| crystal | space group | system | functional | remark | substitution energy [eV] |
|---|---|---|---|---|---|
| CaGeO3 perovskite | Pnma | Te substituting for Ca, 1 in 8 | rev-vdW-DF2 | doubtful: it includes the strain energy of another functional's geometry | 8.2 |
| PdIn | Pm-3m | Al replacing In (AlIn), 1-in-16 replacement | LDA | doubtful: it includes the strain energy of another functional's geometry | -0.5 |
| In2Bi2Se5 | P-3m1 | Ga replacing In (GaIn), 1-in-14 replacement | TM | doubtful: it includes the strain energy of another functional's geometry | 0.1 |
| HP-clinoenstatite MgSiO3 | - | Nb replacing Si (NbSi), 1-in-8 replacement | r²SCAN+rVV10 | doubtful: it includes the strain energy of another functional's geometry | 2.7 |
| V2MoMn | P4/mmm | Cu replacing Mn (Cu(Mn)), 1-in-8 replacement | HSE06 | - | -0.7 |
| Ta3V2N5 | P-6m2 | O replacing N (O(N)) (site 1 of 3), 1-in-20 replacement | r²SCAN | - | -1.1 |
| Hf3Ge2 | P4/mbm | Bi replacing Hf (BiHf) (4-fold site), 1-in-18 replacement | PBEsol | - | 2.7 |
| cubic Laves phase NbCo2 | - | Sn replacing Co (SnCo), 1-in-16 replacement | PET-OMat-S (machine-learned potential) | - | 0.6 |
| Ta4CoP | I422 | C substituting for P, 1 in 4 | r²SCAN+SOC | - | 2.9 |
| CsAlCl4 | Pnma | Te replacing Cl (TeCl) (site 1 of 3), 1-in-32 replacement | LDA | doubtful: it includes the strain energy of another functional's geometry | 3.8 |
| tetragonal AgInS2 | - | Ru replacing In (RuIn), 1-in-8 replacement | mBEEF | doubtful: it includes the strain energy of another functional's geometry | 2.8 |
| PdTe2 | P-3m1 | Be substituting for Pd, 1 in 9 | r²SCAN | - | 1.2 |
| cubic TiAl3 | - | Si replacing Al (SiAl), 1-in-48 replacement | r²SCAN+SOC | doubtful: it includes the strain energy of another functional's geometry | 0.5 |
| La4PtSeS2 | P2/m | P substituting for S (site 1 of 2), 1 in 8 | PBEsol | - | 1.3 |
| TaMoRu3Pt3 | P-6m2 | Ag substituting for Ru, 1 in 9 | r²SCAN+rVV10 | doubtful: it includes the strain energy of another functional's geometry | 1.2 |
| ScMn6Ge6 | P6/mmm | Si substituting for Ge (site 3 of 3), 1 in 18 | r²SCAN | - | -0.1 |
| Ag2CuPS4 | I-4 | Si replacing P (SiP), 1-in-4 replacement | r²SCAN | - | -1.0 |
| ordered In0.625Ga0.375Sb | P1 | Sn replacing Ga (SnGa) (site 3 of 3), 1-in-6 replacement | r²SCAN+D3(BJ)-ATM | doubtful | 0.8 |
| Pt8In2P | Cmmm | Sn replacing In (SnIn), 1-in-6 replacement | r²SCAN+D3(BJ)-ATM | - | 0.1 |
| TiRu2NiAl2 | P4mm | Cd replacing Al (CdAl) (next to 5 Al, 4 Ni, 4 Ru and 1 Ti), 1-in-8 replacement | HSE06 | - | 2.4 |
| ordered Hf0.5Zr0.5V2 | F-43m | Ti replacing Hf (Ti(Hf)), 1-in-4 replacement | HSE06 | - | 0.0 |
| CaZnO2 | P3121 | Ga replacing Zn (GaZn), 1-in-9 replacement | r²SCAN+D4 | - | 0.4 |
| Ti2NbAl5 | I4/mmm | Zn replacing Al (ZnAl) (next to 8 Al and 4 Nb), 1-in-25 replacement | r²SCAN | - | 0.1 |
| Th3Sb4 | I-43d | S replacing Sb (SSb), 1-in-16 replacement | r²SCAN | doubtful | -1.2 |